We ran a collision-limit estimate on ωB97M(2)//PBE0-D3(BJ) on the gas-phase reaction AuMe3(CNMe) → AuMe3 + CNMe (CNMe: methyl isocyanide) (remark: not checked against measurements) and found that its log10 of the upper limit to the high-pressure-limit rate constant (s⁻¹) at 200 °C is 1.7, its log10 of the upper limit to the high-pressure-limit rate constant (s⁻¹) at 300 °C is 4.4 and its log10 of the upper limit to the high-pressure-limit rate constant (s⁻¹) at 400 °C is 6.4.
When an O vacancy in amorphous In-Ga-Zn oxide (In:Ga:Zn = 2:1:3) (mean over 4 sites with 2 In + 1 Ga + 1 Zn around the O site, Fermi level at the conduction band minimum, against ½O2) is calculated with HSE06 (remark: a learned potential made the glass; not checked against measurements; some of its traps are shallow in r2SCAN, and may ionise in a larger cell), the formation energy at charge 0 is 3.62 eV.
When an ordered monolayer of the thiol C6H5F9S (R-SH → RS* + ½ H2, R = 1H,1H,2H,2H-perfluorohexyl) on bare Cu(111) surface (packing density 2.6 molecules/nm², 1 per supercell) is calculated with BEEF-vdW on rev-vdW-DF2 geometries (remark: not checked against measurements), the work function of the bare surface is 4.99 eV.
We ran rev-vdW-DF2//r²SCAN+rVV10 on the reaction [C2H3O2]* + HfCp2Me2 → Me* + [C2H3O2]Hf(C5H5)2Me (HfCp2Me2 = bis(cyclopentadienyl)dimethylhafnium) at a full inhibitor layer of acetic acid (bound by AcOH + OH* → C2H3O2* + H2O; 3.4 per nm²), less one molecule per cell, on amorphous SiO2 film surface with an areal OH density of 4.1/nm² (supercell area of 1.45 nm²) (remark: not checked against measurements; from a constrained structure, not a true saddle; one patch of a glass that a learned potential made; the slab has a lower form; the true top may be higher) and found that its saddle-point energy relative to the isolated reactants is 1.07 eV and its barrier height measured from the adsorbed state is 1.77 eV.
We ran PBEsol on interfacial S at coincident Ir(111)/TiN(001) (solute coverage 1 atom per 1.02 nm², 16:11 coincidence cell, 4.3° rotation, TiN strained 3.6% and 0.3%) (remark: not checked against measurements; an idealized interface, with no sites tried inside the TiN) and found that its lowest segregation energy, referenced to a substitutional site in bulk Ir (negative values favour segregation) is -1.47 eV.
When the complex formed by B substituting for Ge and a Si-site vacancy (BGe–VSi) in zinc blende Si0.5Ge0.5 (atomically ordered alloy, global-minimum geometry for each charge state q) is calculated with HSE06 (remark: not checked against measurements), the defect relaxation volume for q = 0 is -23.1 Å^3, the lowest (most negative or least positive) strain derivative of the formation energy among defect orientations, (001) biaxial tension, q = 0 is 126 meV/%, the biaxial strain coefficient of the defect formation energy ((001) plane, tensile positive), highest value over all orientations, charge state 0 is 223 meV/%, the rate of change of the formation energy with uniaxial-stress tensile strain along [110], q = 0, lowest value over orientations is 20 meV/% and the maximum ∂E_form/∂ε over orientations, uniaxial tension along [110] with lateral relaxation, charge state 0 is 194 meV/%.
When interstitial Na in amorphous MgSiO3 (charge +1, Fermi level at the gap centre, ⟨lowest-energy site⟩ averaged over the simulation cells) is calculated with PBEsol on r²SCAN geometries (remark: not checked against measurements; a learned potential made the glass; the glass settled further in some cells), the formation energy with μ_Na = E(bulk Na) is -2.21 eV and the solution energy (atomic Na reference) is -3.37 eV.
We ran DD-PBE0 on HSE06 geometries on a nitrogen–silicon divacancy (VN–VSi) in sinoite (disilicon dinitride oxide) (charge +1, spin 1, about C1 symmetry, nucleus: O with 2 Si at 1.61 to 1.65 Å, 6.53 Å from the atom with the most spin) and found that its isotropic part of the ¹⁷O hyperfine tensor is -7.63 MHz, its anisotropic part b of the ¹⁷O hyperfine interaction (A∥ = a_iso + 2b) is -1.48 MHz, its CQ(¹⁷O) is -5.80 MHz and its ∫(ρ↑ − ρ↓) dV over the atom's Voronoi cell is 0.016 electrons.
We ran CCSD(T) with measured sublimation enthalpies and rev-vdW-DF2's formation energy of the solid on the reaction 8 Al(CH3CH(CH2)CH3)3(g) + RuCl2(CO)3(g) → RuAl6(s) + 2 AlCl(g) + 12 CH3CH(CH3)CH3(g) + 12 CH3C(CH2)CH3(g) + 3 CO(g) and found that its heat of reaction at 298 K (ΔH) is -0.23 eV.
We ran LDA on wurtzite AlN with 4.17% Be and 4.17% Zr on the cation sublattice (zero pressure, one Al44Be2Zr2N48 SQS, single-domain state) (remark: the same calculation in r2SCAN+rVV10 missed its lab check) and found that its piezoelectric strain coefficient d33 is 7.5 pm/V, its piezoelectric strain coefficient d31 is -3.0 pm/V, its piezoelectric strain coefficient d15 is -3.2 pm/V and its effective thin-film piezoelectric constant d33,f, clamped in plane, along c is 5.40 pm/V.
When the Mo(110)/w-Al0.67Sc0.33N(0001)/Mo(110) capacitor in short circuit (8 cation planes thick, ordered alloy with zigzag chains of the rarer cation, bcc Mo strained to fit the film, abrupt single-domain model, with 2/3 N added for each outermost cation at its top interface, polarized away from the top interface) is calculated with PBEsol on r²SCAN+rVV10 geometries (remark: the same calculation in HSE06 missed its lab check; an electrode reconstructed), the EC − EF at the interface that the polarisation points away from is 1.47 eV, the electron SBH at the interface on the head side of the polarization vector is 1.10 eV, the hole injection barrier at the electrode from which the polarization points away is 1.26 eV and the p-type SBH (polarization into the interface) is 1.64 eV.
When the surface reaction CH3NHCH2CH2_ads → CH3NHCH2CH_ads + H_ads on NiSi(111), Ni/Si termination is calculated with optB88-vdW//rev-vdW-DF2 (remark: the same calculation in rev-vdW-DF2 missed its lab check), the reaction barrier measured from the adsorbed reactant is 1.69 eV.
We ran r2SCAN on the 30 In atoms in In-Ga-Zn oxide (amorphous, 5:1:6 metal atomic ratio) (melt-quench model no. 4, without defects) (remark: such values missed their lab check, which had only other elements; a learned potential made the glass) and found that its overall mean magnitude of the ¹¹⁵In NMR quadrupolar coupling C_Q is 183 MHz, its magnitude of the ¹¹⁵In quadrupole coupling constant C_Q averaged over the 3 atoms with 4 O nearest neighbors is 201 MHz, its magnitude of the ¹¹⁵In quadrupole coupling constant C_Q averaged over the 12 atoms with 5 O nearest neighbors is 183 MHz and its magnitude of the ¹¹⁵In quadrupole coupling constant C_Q averaged over the 15 atoms with 6 O nearest neighbors is 179 MHz.
When an O atom (bonded to 1 Ga and 2 Zn; 3.27 Å from the defect) at an O vacancy holding two H (charge 0; as two H on metals; the missing O was bonded to 1 Ga and 3 Zn; nearest metals Ga at 1.9 Å, Zn at 2.0 Å, Zn at 2.0 Å, Zn at 2.3 Å and Ga at 3.4 Å) in In-Ga-Zn oxide (amorphous, 1:3:6 metal atomic ratio) is calculated with HSE06 on r²SCAN geometries (remark: such values missed their lab check; a learned potential made the glass; the sign means little, as η is near 1), the ¹⁷O C_Q is 4.74 MHz.
When Al(C2H5)Cl* decomposition to Al(C2H5)* + Cl* on RuAl(100) is calculated with non-spin-polarized r²SCAN+rVV10//rev-vdW-DF2 (remark: the same calculation in rev-vdW-DF2 missed its lab check; these minima needn't be the lowest), the forward barrier height from the neighbouring reactant-side minimum to the transition state is 0.730 eV and the transition-state energy relative to the local minimum just after it on the reaction path is 0.076 eV.
When an O atom (bonded to 1 H at 0.97 Å and 1 Si at 1.65 Å with an angle of 112°; bonded to the added H; 3.1 Å into the amorphous SiO2 from the interface at the Si face (0001) of 4H-SiC) at interstitial H (charge +1; 3.8 Å into the amorphous SiO2 from the interface at the Si face (0001) of 4H-SiC) in a stack of SiO2 on the polar faces of 4H-SiC is calculated with PBEsol ΔSCF on HSE06 geometries (remark: atoms' shifts narrowly missed their lab check; one small model of the interface; a bond of the stack has broken), the defect-induced shift in the O 1s binding energy of the same atom is 1.91 eV, the initial-state O 1s binding energy shift relative to the same atom in the defect-free structure is 2.00 eV and the O 1s ΔBE, final-state part (with defect minus without, same atom) is -0.09 eV.
We ran harmonic transition-state theory on RPBE//rev-vdW-DF2 on surface decomposition of CH2NH* to CH2N* + H* on the Al termination of θ-CuAl2(001) and found that its log₁₀ of the forward rate constant kf (s⁻¹) at 200 °C is 0.3, its log₁₀ of the forward rate constant kf (s⁻¹) at 300 °C is 2.6, its log₁₀ of the forward rate constant kf (s⁻¹) at 400 °C is 4.2, its log₁₀(k_−1/s⁻¹), reverse step, per site with θ = 1 for each reacting adsorbate, T = 300 °C is 5.7 and its log₁₀ of the surface reaction probability per collision from the gas phase at 300 °C is -0.1.
When monoclinic (P21/c) Hf0.5Zr0.5O2 with Al on 3.12% of the cation sites, Y on 3.12% of the cation sites and compensating vacancies on 1.56% of the O sites (stress-free, one quasi-random Hf15Zr15AlYO63 cell) is calculated with r²SCAN+rVV10 (remark: not checked against measurements), the relative energy (polar Pca2_1 phase = 0) is -36.2 meV per formula unit.
We ran PBEsol on rescaled r²SCAN geometries (VASP) on interstitial Na at the single Shockley stacking fault (3,1) on (0001) in SiC (P63mc) (4H polytype, Zhdanov numbers counted towards the Si face, charge +1) (remark: not checked against measurements; uncertain by about 0.005 eV from the potential step across the fault) and found that its ΔE_seg (most stable site in or adjacent to the polar fault vs. the side where the guest is lower in energy, < 0 if bound) is 0.007 eV.
We ran B3LYP-D4/C-PCM with no outer waters on [Cr(OH)2(H2O)3] in aqueous solution (square pyramidal, quintet) and found that its highest harmonic vibrational frequency is 3842 cm^-1.
When *CHCHCHCHCHCC + *O → *CCHCHCHCHCC + *OH on Mo(110) is calculated with optB88-vdW//rev-vdW-DF2 (remark: the same calculation in rev-vdW-DF2 missed its lab check), the activation energy relative to the separately adsorbed reactants is 1.61 eV.
When an isolated pair of neutral Rb and Os atoms (lowest electronic state found, classical scattering by the repulsive part of the potential, by centre-of-mass energy) is calculated with scalar-relativistic PBE0 (remark: not checked against measurements), the MTCS at 100 eV is 4.98 Å², the MTCS at 300 eV is 3.26 Å², the MTCS at 1000 eV is 1.86 Å² and the MTCS at 3000 eV is 1.03 Å².
When Cu substituting for In (CuIn) in bixbyite indium oxide (charge +1, spin 3/2, on the In site with 6 O at a mean 2.18 Å, about C1 symmetry, nucleus: O with 1 Cu at 2.01 Å and 3 In at 2.17 to 2.23 Å, 2.01 Å from the atom with the most spin, mean of 2 alike) is calculated with DD-PBE0 on HSE06 geometries (remark: the ground state is unsure), the isotropic part of the ¹⁷O hyperfine tensor is -16.7 MHz, the anisotropic part b of the ¹⁷O hyperfine interaction (A∥ = a_iso + 2b) is -10.2 MHz, the CQ(¹⁷O) is -3.73 MHz and the ∫(ρ↑ − ρ↓) dV over the atom's Voronoi cell is 0.182 electrons.
We ran rev-vdW-DF2 on CH3CH2CH3* on Si-terminated IrSi(011) (setting with b < a < c) and found that its ΔE_ZPE,ads is -0.01 eV, its Bader net charge Q_ads is -0.02 e, its work function shift on adsorption at 1 adsorbate per 1.57 nm² is -0.13 eV and its upper end of the adsorbate's harmonic vibrational spectrum is 2998 cm^-1.
When the reaction O-[C3H9Si]* + HfCp2Me2 → O-Hf(C5H5)2Me* + [C3H9Si]Me (HfCp2Me2 = bis(cyclopentadienyl)dimethylhafnium) at a full inhibitor layer of (dimethylamino)trimethylsilane (bound by SiMe3(NMe2) + H* → SiC3H9* + C2H7N; 2.5 per nm²), less one molecule per cell, on amorphous HfO2 film surface with an areal OH density of 6.7/nm² (supercell area of 1.19 nm²) is calculated with rev-vdW-DF2//r²SCAN+rVV10 (remark: not checked against measurements; one patch of a glass that a learned potential made), the adsorbed-product state energy with respect to the isolated reactants is 0.31 eV and the overall energy change of reaction from isolated reactants to isolated products is -0.93 eV.
When a Zn atom (bonded to 4 O; 2.53 Å from the defect) at interstitial H (charge +1; as a hydroxyl; nearest metals Zn at 2.5 Å, Zn at 2.5 Å, Zn at 2.5 Å, Zn at 2.9 Å and Ga at 2.9 Å) in amorphous Ga-Zn oxide (Ga:Zn = 1:2) is calculated with r2SCAN (remark: such values missed their lab check; a learned potential made the glass), the ⁶⁷Zn quadrupolar coupling constant C_Q is 26.5 MHz and the asymmetry parameter η of the electric field gradient tensor is 0.20.
We ran r2SCAN on an O atom (bonded to 2 Ga and 1 Zn; 2.84 Å from the defect) at interstitial H (charge -1; as a hydroxyl; nearest metals Ga at 2.6 Å, Zn at 2.6 Å, Ga at 2.7 Å, Zn at 2.7 Å and In at 3.0 Å) in amorphous InGaZnO4 generated with a cooling rate of 270 K/ps (remark: such values missed their lab check; a learned potential made the glass; it may ionize in a larger cell; metals trap two of the electrons, and in HSE06 such forms are almost never as stable as charge +1; includes a lasting rearrangement of the glass) and found that its ¹⁷O C_Q is 5.84 MHz and its asymmetry parameter η of the electric field gradient tensor is 0.18.
When N(CH3)3* on Al-terminated Al3Ta(110) is calculated with detailed balance with unit sticking on optB88-vdW//rev-vdW-DF2 (remark: the same calculation in rev-vdW-DF2 missed its lab check on binding energies), the log10 of the thermal desorption rate constant k_des in s⁻¹ at 200 °C is 5.6, the log10 of the thermal desorption rate constant k_des in s⁻¹ at 300 °C is 7.4 and the log10 of the thermal desorption rate constant k_des in s⁻¹ at 400 °C is 8.7.
We ran harmonic transition-state theory on optB88-vdW//rev-vdW-DF2 on dissociation of adsorbed CH2OH into adsorbed HCHO and an adsorbed H atom on Si-terminated MnP-type RhSi(011) (axes b < a < c) (remark: the same calculation in rev-vdW-DF2 missed its lab check on barriers) and found that its log₁₀ of the forward rate constant kf (s⁻¹) at 200 °C is 5.8, its log₁₀ of the forward rate constant kf (s⁻¹) at 300 °C is 6.8, its log₁₀ of the forward rate constant kf (s⁻¹) at 400 °C is 7.6 and its log₁₀(k_−1/s⁻¹), reverse step, per site with θ = 1 for each reacting adsorbate, T = 300 °C is 3.0.
When H2S on clean MgO(100) (not dissociated, surface concentration 0.71E14 cm-2) is calculated with r²SCAN+rVV10 (remark: at best metastable, as a reacted form is lower in r2SCAN+rVV10), the deformation energy of the surface is 0.06 eV, the E_def(adsorbate) is 0.06 eV, the interaction energy between the distorted adsorbate and distorted surface is -0.51 eV, the nonlocal dispersion contribution to the adsorption energy is -0.13 eV, the zero-point vibrational energy difference upon adsorption is 0.04 eV and the highest normal-mode wavenumber of the adsorbate in the harmonic approximation is 2687 cm^-1.
We ran r²SCAN-D4//PBE0-D3(BJ) on the gas-phase reaction Hf(NEt2)4 → Hf(NHEt)(NEt2)3 + C2H4 (remark: not checked against measurements) and found that its ΔrH(298 K) is 74.7 kJ mol⁻¹.
We ran optB88-vdW//rev-vdW-DF2 on the reaction N2H4* → NH2NH* + H* on Ir(111) precovered with 7.8 NH per nm² (1.03 nm² cell) (remark: the same calculation in rev-vdW-DF2 missed its lab check on clean surfaces' barriers; the layer rearranges into a higher form than its reference, and a lower one may exist) and found that its reaction barrier measured from the adsorbed reactant is 0.92 eV and its activation barrier for the back reaction starting from separately adsorbed products is 0.89 eV.